{"formula": "VIr2Ga", "sg": "Fm-3m", "xc": "MS-PBEl", "DOS within ~0.2 eV of E_F [states/eV per atom]": 0.812, "average Fermi velocity [10⁵ m/s]": 1.682, "electron spin polarization in an energy window around E_F [%]": 77.42, "largest atomic spin magnetic moment [Bohr magnetons]": 1.707}
{"formula": "Ti2Mo2Ru", "sg": "I4/mmm", "xc": "vdW-DF2", "DOS within ~0.2 eV of E_F [states/eV per atom]": 0.488}
{"formula": "YNi", "sg": "Cmcm", "xc": "rev-vdW-DF2", "remark": "doubtful: it relaxed to a cell whose proportions differ from the given one's by over 8%", "DOS within ~0.2 eV of E_F [states/eV per atom]": 0.759, "average Fermi velocity [10⁵ m/s]": 3.839}
{"formula": "HgSnSe", "sg": "Cmme", "case": "at p = 6 GPa", "xc": "DFT-LDA", "DOS within ~0.2 eV of E_F [states/eV per atom]": 0.145}
{"formula": "ordered ZrSiTe0.5Se0.5", "sg": "P4mm", "case": "+1% (110) biaxial strain", "xc": "HSE06 hybrid DFT", "DOS within ~0.2 eV of E_F [states/eV per atom]": 0.107, "total energy per atom referenced to zero strain [meV atom⁻¹]": 1.946, "average in-plane normal stress (+ tensile, − compressive) [GPa]": 1.530}
{"formula": "Ti2CuPd5", "sg": "I4/mmm", "case": "-2.4% (001) biaxial strain", "xc": "HSEsol", "DOS within ~0.2 eV of E_F [states/eV per atom]": 0.273, "electron spin polarization in an energy window around E_F [%]": 80.15, "largest atomic spin magnetic moment [Bohr magnetons]": 0.597, "total energy per atom referenced to zero strain [meV atom⁻¹]": 13.47, "average in-plane normal stress (+ tensile, − compressive) [GPa]": -6.829}
{"formula": "ordered Hf0.5Zr0.5Ge", "sg": "R-3m", "xc": "r2SCAN meta-GGA", "DOS within ~0.2 eV of E_F [states/eV per atom]": 0.216, "average Fermi velocity [10⁵ m/s]": 5.519, "isotropically averaged Drude plasma energy [eV]": 2.785, "free-carrier plasma energy in the ab plane [eV]": 2.777, "c-axis unscreened plasma energy [eV]": 2.800, "orientationally averaged ρλ figure of merit [10⁻¹⁶ Ω m²]": 37.20}
{"formula": "CuSiP2", "sg": "I-42d", "xc": "HSE06 hybrid DFT", "DOS within ~0.2 eV of E_F [states/eV per atom]": 0.459}